Computed values

- BeLiN (space group P2₁/c): GW (G0W0 from r2SCAN) computed E_gap 4.69 eV